First-principles data

tetragonal Co₅Ir [P4/mmm, No. 123], -1.5% biaxial strain in the (001) plane, other dimensions held by r2SCAN meta-GGA -> calculated band gap Eg 0.00 eV
Ti4NbCu3 [P4/mmm] by MS1 -> calculated band gap Eg 0.00 eV
cubic Laves phase uranium dialuminide, +2.4% uniaxial strain along [001] by BEEF-vdW -> calculated band gap Eg 0.00 eV; vs experiment: unstrained UAl2 (Fd-3m): band gap 0 eV (a metal, no gap)
hexagonal Cs₄K₂SbP [P6̄m2, No. 187], +2% uniaxial strain along [0001], other dimensions held by SCAN0 -> calculated band gap Eg 1.38 eV
rhombohedral In₄NPSb₂ [R3m, No. 160] by revTPSS -> calculated band gap Eg 0.00 eV
orthorhombic Hf₂RuPdP₂ [Fdd2, No. 43] by HSE06 hybrid DFT -> calculated band gap Eg 1.43 eV
orthorhombic tantalum disulfide (TaS₂) [Fmm2, No. 42], started as Cmm2 by MN15-L -> calculated band gap Eg 0.00 eV
orthorhombic CrMn₂AlB₄ [Pmmm, No. 47] by HSE06 hybrid DFT -> calculated band gap Eg 0.00 eV